Calculated properties

Zr3MnO (space group Pm-3m), -3% uniaxial strain along [110], other dimensions held by DFT (r2SCAN) -> mean NN distance 2.370 Å, minimum first-shell distance around O 2.191 Å, maximum first-shell bond length around oxygen 2.224 Å
K2NiF4-type Ca2SiO4 (space group I4/mmm), +4.5% shear strain between [001] and [100] by hybrid DFT (HSE06) -> mean NN distance 1.941 Å, minimum first-shell distance around Si 1.783 Å, maximum first-shell bond length around silicon 1.800 Å
HfZr₃P₂ (space group I4mm), cell parameters taken from HfTi₃P₂ by DFT (r2SCAN) -> mean NN distance 2.547 Å, first-shell ⟨d⟩ at the Zr site 2.614 Å
Pd₃Sn (space group I4/mmm), cell parameters taken from Ni₃Sn by DFT (r2SCAN) -> mean NN distance 2.583 Å, Pd-site bond length averaged over the 12 nearest neighbours 2.612 Å
InGa2AlP4 (space group P-42m), on the lattice of InGa2AlAs4 by DFT (r2SCAN) -> mean NN distance 2.486 Å, P-site bond length averaged over the 4 nearest neighbours 2.504 Å
Zr₃C₂ (space group C2/m), cell parameters taken from Ti₃C₂ by DFT (r2SCAN) -> mean NN distance 2.152 Å, Zr-site bond length averaged over the 4 nearest neighbours 2.161 Å
Ru₅PdSi₄ (space group P4/mmm), cell parameters taken from Ru₅GeSi₄ by DFT (r2SCAN) -> mean NN distance 2.489 Å, Pd-site bond length averaged over the 8 nearest neighbours 2.720 Å
Rb2AgInCl6 (space group Fm-3m), on the lattice of Rb2AgGaCl6 by DFT (r2SCAN) -> mean NN distance 2.715 Å, In-site bond length averaged over the 6 nearest neighbours 2.483 Å
LuAgSn (space group P6₃mc), cell parameters taken from ScAgSn by DFT (r2SCAN) -> mean NN distance 2.804 Å, Lu-site bond length averaged over the 14 nearest neighbours 3.249 Å
KInSTe (space group Cc), cell parameters taken from AgInSTe by hybrid DFT (HSE06) -> mean NN distance 2.647 Å, K-site bond length averaged over the 4 nearest neighbours 3.202 Å
Sc₃ZnAl₂ (space group P4/mmm), +3% biaxial (110) strain at constant perpendicular cell length by DFT (r2SCAN) -> mean NN distance 2.928 Å, minimum first-shell distance around Zn 2.890 Å, maximum first-shell bond length around zinc 2.947 Å
SnGe (space group P6₃mc), +1% strain along the [0001] axis, no transverse cell relaxation by DFT (r2SCAN) -> mean NN distance 2.655 Å, minimum first-shell distance around Ge 2.655 Å, maximum first-shell bond length around germanium 2.681 Å
Bi2Te3-type In₂Te₃ (space group R3̄m), +2.4% strain along the [0001] axis, no transverse cell relaxation by r²SCAN+D3(BJ) -> mean NN distance 2.934 Å, minimum first-shell distance around In 2.877 Å, maximum first-shell bond length around indium 3.159 Å
Ga₂AlN₂P (space group P3m1), +2% biaxial (112̄0) strain at constant perpendicular cell length by DFT (r2SCAN) -> mean NN distance 2.040 Å, minimum first-shell distance around Ga 1.981 Å, maximum first-shell bond length around gallium 2.065 Å
zinc-blende ZnS (space group F4̄3m), +2% strain along the [001] axis, no transverse cell relaxation by DFT (r2SCAN) -> mean NN distance 2.349 Å, minimum first-shell distance around S 2.349 Å, maximum first-shell bond length around sulfur 2.349 Å
FePt₂Hg (space group P4/mmm), cell parameters taken from FePt₂Zn by DFT (r2SCAN) -> mean NN distance 2.606 Å, Hg-site bond length averaged over the 12 nearest neighbours 2.804 Å
SrCd2O3 (space group Immm), on the lattice of SrZn2O3 by DFT (r2SCAN) -> mean NN distance 2.129 Å, Cd-site bond length averaged over the 5 nearest neighbours 2.131 Å
MoCo (space group P4/mmm), +2% biaxial (001) strain at constant perpendicular cell length by DFT (r2SCAN) -> mean NN distance 2.639 Å, minimum first-shell distance around Mo 2.639 Å, maximum first-shell bond length around molybdenum 2.678 Å
CaYC₄ (space group Cmmm), +3% strain along the [001] axis, no transverse cell relaxation by DFT (r2SCAN) -> mean NN distance 1.679 Å, minimum first-shell distance around Y 2.489 Å, maximum first-shell bond length around yttrium 2.792 Å
CuGePS (space group R3m), strained +1.12% in shear between [11̄00] and [112̄0] by DFT (r2SCAN) -> mean NN distance 2.215 Å, minimum first-shell distance around Cu 2.220 Å, maximum first-shell bond length around copper 2.284 Å
CsPtH₂ (space group Cmcm), cell parameters taken from FrPtH₂ by DFT (r2SCAN) -> mean NN distance 2.085 Å, Cs-site bond length averaged over the 8 nearest neighbours 3.343 Å
CaLa₂Mg (space group P4/mmm), cell parameters taken from CaLa₂Zn by DFT-PBEsol -> mean NN distance 3.373 Å, Mg-site bond length averaged over the 8 nearest neighbours 3.285 Å
InAl₂P₂As (space group Cm), cell parameters taken from InAl₂P₂Sb by DFT (r2SCAN) -> mean NN distance 2.471 Å, As-site bond length averaged over the 4 nearest neighbours 2.569 Å
CaCdSe₂ (space group R3̄m), cell parameters taken from CaMgSe₂ by DFT (r2SCAN) -> mean NN distance 2.832 Å, Cd-site bond length averaged over the 6 nearest neighbours 2.812 Å
PbCdSe₂ (space group R3m), cell parameters taken from HgCdSe₂ by DFT (r2SCAN) -> mean NN distance 2.650 Å, Pb-site bond length averaged over the 4 nearest neighbours 2.815 Å
Ba₄PbO₅ (space group I4), +3% biaxial (001) strain at constant perpendicular cell length by DFT (r2SCAN) -> mean NN distance 2.638 Å, minimum first-shell distance around Pb 2.148 Å, maximum first-shell bond length around lead 2.148 Å
Ta₂V₂CN (space group P3m1), cell parameters taken from Ta₂Nb₂CN by DFT (r2SCAN) -> mean NN distance 2.135 Å, V-site bond length averaged over the 3 nearest neighbours 2.096 Å
AgCs₂AlF₆ (space group Fm3̄m), cell parameters taken from AgTl₂AlF₆ by hybrid DFT (HSE06) -> mean NN distance 2.132 Å, Cs-site bond length averaged over the 12 nearest neighbours 3.056 Å
WMoPt₂ (space group P4/mmm), cell parameters taken from WMoRh₂ by DFT (r2SCAN) -> mean NN distance 2.731 Å, Pt-site bond length averaged over the 12 nearest neighbours 2.741 Å
MgSnPSb (space group I212121), on the lattice of MgSnPAs by DFT (r2SCAN) -> mean NN distance 2.524 Å, Sb-site bond length averaged over the 4 nearest neighbours 2.701 Å
Cd2PtO4 (space group Pbam), on the lattice of Ca2PtO4 by hybrid DFT (HSE06) -> mean NN distance 2.103 Å, Cd-site bond length averaged over the 7 nearest neighbours 2.427 Å
TaMo₃ (space group Immm), strained +1.5% in shear between [010] and [001] by DFT (r2SCAN) -> mean NN distance 2.737 Å, minimum first-shell distance around Ta 2.757 Å, maximum first-shell bond length around tantalum 2.787 Å